Relaxed structures from a DFT study of Mg on Al's site next to Zr on Al's site in Al2O3 (R-3c)

They can include metastable forms, forms that only their symmetry keeps from distorting, and reference structures, such as a clean host or a free molecule. Many lattices were held, and may come from another functional. Learned potentials proposed many of the starting structures, and made any amorphous part.

A supercell with the defect (74 Al, 1 Mg, 114 O and 1 Zr atoms, charge -1, net moment 1 μB), relaxed in HSE06:
190
Lattice="4.7596 10.9917 -4.3321 7.1393 -9.6178 -4.3321 -11.8989 -1.374 -4.3321" pbc="T T T"
Al -0.004 -0.015 -11.093
Al 0.006 -2.764 -10.605
Al -2.376 1.371 -10.583
Al 2.386 1.373 -10.598
O -0.919 -4.148 -9.781
O -3.11 -2.875 -9.768
O 1.659 -2.864 -9.756
O -0.704 -1.281 -9.812
O 4.04 -1.263 -9.751
O 1.483 -0.01 -9.76
O 4.031 1.261 -9.751
O 1.664 2.856 -9.753
O -0.912 4.146 -9.793
O -3.116 -5.391 -9.75
O -3.297 0.005 -9.73
O 6.214 0.003 -9.739
O -0.714 1.278 -9.748
O -3.107 2.858 -9.733
O -3.115 5.387 -9.747
Al -4.765 -5.497 -8.907
Al -0.007 -5.494 -8.903
Al -2.356 -1.433 -8.883
Al 2.406 -1.394 -8.906
Al 7.139 -1.374 -8.905
Al -4.8 2.746 -8.914
Al 4.762 2.743 -8.906
Al 0.023 2.794 -8.919
Al -2.386 6.881 -8.907
Al 0.083 -0.026 -8.484
Al -4.758 -8.244 -8.423
Al -2.38 -4.151 -8.43
Al 2.377 -4.125 -8.417
Al -4.81 -0.034 -8.445
Al 4.765 0.001 -8.424
Al 9.519 -0.003 -8.424
Al 2.409 4.131 -8.425
Al -2.389 4.166 -8.444
Al -4.757 8.247 -8.427
O -1.502 -0.28 -7.709
O -3.838 -9.623 -7.581
O -6.41 -8.358 -7.581
O -1.655 -8.359 -7.58
O -4.027 -6.761 -7.59
O 0.725 -6.756 -7.575
O -6.221 -5.497 -7.599
O -1.457 -5.517 -7.586
O 3.296 -5.479 -7.555
O -4.04 -4.242 -7.591
O 0.731 -4.239 -7.58
O 5.493 -4.234 -7.578
O -1.619 -2.729 -7.64
O -6.415 -2.637 -7.585
O 3.13 -2.643 -7.59
O 7.864 -2.635 -7.583
O -3.875 -1.376 -7.63
O 0.967 -1.394 -7.6
O 5.683 -1.375 -7.584
O 10.442 -1.381 -7.596
O -6.451 -0.119 -7.59
O 3.12 -0.114 -7.584
O 7.868 -0.108 -7.578
O -4.275 1.507 -7.628
O 0.734 1.486 -7.583
O 5.487 1.485 -7.593
O 10.245 1.488 -7.584
O 3.31 2.741 -7.586
O 8.064 2.75 -7.576
O -6.286 2.794 -7.568
O -1.322 2.962 -7.629
O -4.039 4.014 -7.582
O 0.804 4.042 -7.569
O 5.484 4.016 -7.584
O -6.406 5.615 -7.591
O -1.652 5.636 -7.582
O 3.122 5.616 -7.583
O -3.838 6.874 -7.584
O 0.919 6.857 -7.551
O -6.401 8.13 -7.601
O -1.655 8.14 -7.581
O -4.027 9.729 -7.581
Zr -2.337 1.298 -6.867
Al -7.127 -6.868 -6.745
Al -2.384 -6.872 -6.738
Al 2.372 -6.86 -6.724
Al 4.767 -2.751 -6.738
Al -4.747 -2.734 -6.736
Al -0.015 -2.738 -6.749
Al 9.516 -2.746 -6.743
Al -7.149 1.38 -6.74
Al 2.385 1.366 -6.736
Al 7.135 1.381 -6.741
Al -4.756 5.5 -6.738
Al 0.003 5.494 -6.737
Al 4.762 5.502 -6.741
Al -2.378 9.619 -6.738
Al -4.757 -5.474 -6.268
Al -0.002 -5.488 -6.258
Al -7.141 -1.372 -6.263
Al 2.38 -1.387 -6.259
Al 7.139 -1.372 -6.26
Al -9.527 2.747 -6.257
Al -4.805 2.764 -6.25
Al 4.747 2.751 -6.268
Al -2.372 6.871 -6.262
Al 2.375 6.872 -6.258
Al 7.139 6.87 -6.263
Al 2.382 -9.613 -6.243
Al 4.759 -5.499 -6.249
Mg -2.378 -1.443 -6.16
Al 0.04 2.781 -6.248
O 6.385 2.635 -5.454
O 4.032 -9.73 -5.402
O 1.647 -8.132 -5.398
O 6.412 -8.133 -5.407
O -0.916 -6.872 -5.414
O 3.836 -6.865 -5.397
O -3.103 -5.621 -5.421
O 1.649 -5.611 -5.407
O 6.411 -5.61 -5.413
O -5.532 -4.024 -5.425
O -0.73 -4.015 -5.412
O 4.041 -4.013 -5.41
O -3.393 -2.862 -5.37
O 1.498 -2.775 -5.423
O -8.068 -2.743 -5.415
O 6.218 -2.746 -5.421
O -10.246 -1.487 -5.404
O -5.505 -1.483 -5.411
O -0.598 -1.5 -5.38
O 4.032 -1.492 -5.419
O -7.879 0.11 -5.417
O 1.674 0.113 -5.413
O 6.388 0.111 -5.436
O -10.444 1.373 -5.41
O -5.713 1.384 -5.4
O 3.838 1.374 -5.419
O -7.886 2.636 -5.405
O 1.676 2.644 -5.413
O -3.163 2.694 -5.359
O -5.5 4.246 -5.41
O 4.024 4.24 -5.424
O -0.72 4.25 -5.405
O -3.3 5.503 -5.414
O 1.462 5.502 -5.4
O 6.21 5.501 -5.422
O -0.73 6.763 -5.41
O 4.03 6.763 -5.418
O 1.652 8.356 -5.407
O 6.416 8.351 -5.416
O 3.837 9.617 -5.409
O -3.173 0.137 -5.264
O -0.828 1.431 -5.312
Al 4.759 -8.243 -4.567
Al -2.386 -4.133 -4.57
Al 2.39 -4.127 -4.574
Al -9.52 -0.001 -4.575
Al 0.028 -0.005 -4.551
Al 4.743 -0.008 -4.575
Al -2.383 4.134 -4.558
Al 2.384 4.128 -4.569
Al 4.764 8.249 -4.58
Al -4.795 -0.004 -4.542
Al 2.377 -6.871 -4.084
Al -4.759 -2.768 -4.09
Al 0.015 -2.738 -4.102
Al 4.762 -2.746 -4.091
Al -7.149 1.382 -4.092
Al -2.406 1.366 -4.056
Al 2.385 1.376 -4.088
Al 0.003 5.498 -4.091
Al 4.737 5.514 -4.093
O -1.652 -2.856 -3.251
O 3.295 -0.008 -3.251
O 3.089 5.387 -3.256
O 3.112 -5.387 -3.243
O 0.929 -4.119 -3.249
O 3.117 -2.863 -3.244
O -4.054 -1.277 -3.212
O 0.747 -1.266 -3.221
O -6.231 0.007 -3.241
O -1.446 -0.002 -3.223
O -4.051 1.275 -3.191
O 0.755 1.257 -3.218
O -1.662 2.863 -3.228
O 3.103 2.863 -3.246
O 0.917 4.117 -3.246
Al -2.385 -1.376 -2.409
Al 2.385 -1.378 -2.402
Al -0.003 2.741 -2.406
Al 0.004 -0.005 -1.917
